Computed values

Crystal  Space group  Case  Theory  Remark  Result
the reaction Mo(NH2)F3* + H* → Mo(NH2)F2* + HF* on Mo/N-terminated β-Mo2N(001)  -  -  RPBE//rev-vdW-DF2  this method puts whole depositions too far uphill  energy of reaction with all species adsorbed separately 1.57 eV
clean (0001) facet of Ru  -  reaction MoCl5 → MoCl4* + Cl* at a full inhibitor layer of butanethiol (bound by BuSH → C4H9S* + ½ H2; 5.7 per nm²), 1.57 nm² slab cell, gas phase at 10 Pa  transition-state theory on optB88-vdW//r²SCAN+rVV10  not checked against measurements; each molecule is taken to wait as the bound ion; from a constrained structure, not a true saddle; its electronic state is in doubt; the inhibitors move aside, over an unknown barrier; the top may be a constrained point on the way into the layer; with estimated vibrations  decadic logarithm of the reverse reaction rate constant, k in s⁻¹, at 400 °C -4.0; log10 of the reactive uptake coefficient at 400 °C -14.1
amorphous InGaZnO4 (cooled at 270 K/ps)  -  O atom (bonded to 2 In and 2 Zn; 2.74 Å from the defect) at an O vacancy holding two H (charge +2; as one H on metal and a hydroxyl; the missing O was bonded to 2 Ga and 1 Zn; nearest metals Ga at 1.8 Å, Zn at 1.9 Å, Ga at 2.4 Å, In at 2.8 Å and Zn at 3.6 Å)  HSE06 on r²SCAN geometries  such values missed their lab check; a learned potential made the glass; includes a lasting rearrangement of the glass  ¹⁷O C_Q -2.52 MHz
gaseous InH3(PH3)  -  name: trihydrido(phosphine)indium  PBE0-D3(BJ)//ωB97X-D3(BJ)  not checked against measurements  vertical IP 9.59 eV; adiabatic ionization energy (AIE) with the cation as a loose complex of fragments 7.30 eV; EA (adiabatic, anion made up of loosely associated fragments) 0.28 eV; anion VDE (anion is a weakly bound complex of fragments) 1.33 eV
fluorinated m-HfO<sub>2</sub>(-111) (18.3 F/nm²)  -  one impact of a neutral 25 eV Ar atom, incidence ⊥ surface, F 1.14 Å off the incident axis at height 1.0 Å, Hf 1.30 Å off it at depth 0.5 Å, slab T = 0 K, depth from the top host atom (+ below, − above)  r²SCAN molecular dynamics  one trajectory, not a mean  kinetic energy of the impinging particle at a simulation time of 1.2 fs 25.02 eV; kinetic energy of the impinging particle at a simulation time of 7.1 fs 24.91 eV; kinetic energy of the impinging particle at a simulation time of 13.1 fs 23.71 eV; kinetic energy of the impinging particle at a simulation time of 19.4 fs 18.53 eV; kinetic energy of the impinging particle at a simulation time of 20.7 fs 17.17 eV; kinetic energy of the impinging particle at a simulation time of 26.8 fs 13.28 eV
gaseous IrF5⁺  -  cation of: iridium pentafluoride  ωB97M-V//ωB97X-D3(BJ)  -  ground state multiplicity M 4
gas-phase dissociation InMe2(GeH3)⁺ → InMe2⁺ + GeH3  -  -  ωB97M-V//ωB97X-D3(BJ)  not checked against measurements  D(0 K) 0.54 eV
Ga<sub>2</sub>O<sub>3</sub> (amorphous)  -  O atom (bonded to 3 Ga; 2.50 Å from the defect) at interstitial H (charge -1; as H on metal; nearest metals Ga at 1.6 Å, Ga at 2.2 Å, Ga at 2.5 Å, Ga at 2.6 Å and Ga at 3.2 Å)  r2SCAN  not checked against measurements; a learned potential made the glass; usually not the lowest form at this charge; includes a lasting rearrangement of the glass; without the cell's charged background, about 0.2 eV higher per unit of positive charge; with the core hole its sign may differ  initial-state O 1s core-level shift (CLS) from the mean O binding energy in the defect-free film 0.23 eV; initial-state O 1s core-level binding energy shift relative to the same atom in the defect-free structure 0.18 eV
Si2N2O  Cmc21  B on Si's site next to a vacancy of N, charge -1, spin 1/2, about C1 symmetry, nucleus: Si with 1 O at 1.64 Å and 3 N at 1.71 to 1.75 Å, 4.84 Å from the atom with the most spin  DD-PBE0 on HSE06 geometries  this charge is never the stable one  N↑ − N↓ in the atom's Voronoi cell 0.011 electrons
slab model of the orthorhombic Pca21 Hf<sub>0.5</sub>Zr<sub>0.5</sub>O<sub>2</sub> (011) surface (free-standing, 8 cation layers)  -  P<sub>s</sub> along c, interleaved Hf and Zr atomic layers, H⁺(ads) on the negative surface and OH⁻(ads) on the positive, 1 each per 37 Å² cell  LDA on r²SCAN+rVV10 geometries  not checked against measurements; rough, as the bare film leaves this phase  formation energy per pair of surface charges from the clean film and H<sub>2</sub>O (negative when energetically favoured) -1.315 eV
antipolar orthorhombic (Pbca) Hf0.5Zr0.5O2 with S on 3.12% of the anion sites  -  fully relaxed, single Hf<sub>16</sub>Zr<sub>16</sub>O<sub>62</sub>S<sub>2</sub> SQS  HSE06 on r²SCAN+rVV10 geometries  not checked against measurements  calculated bandgap (counting any defect levels) 4.57 eV
gaseous CClBr  -  name: bromochloromethylene  r²SCAN-D4//ωB97X-D3(BJ)  -  adiabatic ionization potential 8.73 eV
bare C54-TiSi2(001) versus amorphous SiO2 with 4.1 OH per nm²  -  initial uptake of HfCl4 after the inhibitor aniline (100 Pa; a full layer wherever it stays), precursor at 10 Pa  transition-state theory on r²SCAN+rVV10 (no better than guessing on published processes)  this method missed its lab check on sticking probabilities; first steps on ideal surfaces, not a film's selectivity; one patch of a glass that a learned potential made; the limits are for a further step that takes 1 s or no time; the slab has a lower form; this approach missed its lab check on selectivity; uptake on TiSi2(001) is rough  lower limit of log10(uptake rate on TiSi<sub>2</sub>(001) / uptake rate on SiO<sub>2</sub>) at 150 °C -34.2; lower limit of log10(uptake rate on TiSi<sub>2</sub>(001) / uptake rate on SiO<sub>2</sub>) at 250 °C -31.1; lower limit of log10(uptake rate on TiSi<sub>2</sub>(001) / uptake rate on SiO<sub>2</sub>) at 350 °C -28.9; upper-bound log10 uptake-rate ratio TiSi<sub>2</sub>(001)/SiO<sub>2</sub> at 150 °C -19.1; upper-bound log10 uptake-rate ratio TiSi<sub>2</sub>(001)/SiO<sub>2</sub> at 250 °C -16.4; upper-bound log10 uptake-rate ratio TiSi<sub>2</sub>(001)/SiO<sub>2</sub> at 350 °C -14.4
CaCu<sub>2</sub>Si<sub>2</sub>  #139  -  RPBE + Boltzmann transport  the same calculation in r2SCAN missed its lab check  electron-phonon resistivity at 295 K along [100] 10.5 μΩ cm; phonon-limited electrical resistivity along c at 295 K 7.10 μΩ cm; orientationally averaged phonon-limited resistivity at 295 K 9.06 μΩ cm
clean TiN(100) surface with an adsorbed Cu_5 cluster  -  lowest-energy geometry found, no chemical reaction with the support  r²SCAN+rVV10  this method missed its lab check  E<sub>b</sub> = [n E<sub>adatom</sub>/slab − E<sub>cluster</sub>/slab − (n − 1) E<sub>slab</sub>]/n 1.06 eV; dissociation energy for loss of one atom as an isolated adatom 1.78 eV; formation energy per atom with respect to bulk metal 1.12 eV; E<sub>b</sub> = (E<sub>slab</sub> + n E<sub>atom</sub> − E<sub>cluster</sub>/slab)/n 3.01 eV; E<sub>frag</sub> (3 + 2 atoms, fragments adsorbed) 2.03 eV
clean (110) facet of Mo  -  reaction MoO2(acac)2 → MoO(acac)2* + O* (MoO2(acac)2 = bis(acetylacetonato)dioxomolybdenum), in-plane cell area 1.54 nm²  optB88-vdW//r²SCAN+rVV10  r2SCAN+rVV10 missed its lab check on barriers; a higher saddle may lie on the way; a lower path may exist; an unconfirmed saddle; other bonds change too  transition-state energy referenced to the reactants at infinite separation -5.66 eV; largest step barrier relative to a minimum on the path 0.00 eV